Simulation summary

## CF2Br⁺ + I + 2e⁻ channel in electron ionization of gaseous CF2BrI
ωB97M-V//ωB97X-D3(BJ) results
thermodynamic threshold energy at 0 K: 10.28 eV